First-principles data

According to r²SCAN, hexagonal Al3IrHf2 (space group P63/mmc) has a colour CIELAB (L*) of 76, a colour CIELAB (a*) of -1, a colour CIELAB (b*) of 6 and a colour CIELAB (C*) of 6.